First-principles data

HSE06 gives the BiScO4 (100) surface [Cmmm] (top layer O, then BiScO2, from the bulk band edges) an ionization potential (IP) of 8.71 eV.
r2SCAN predicts that a random alloy of Cu3As0.625Sb0.375Se4 [I-42m] has a volume of 21.9 A^3/atom.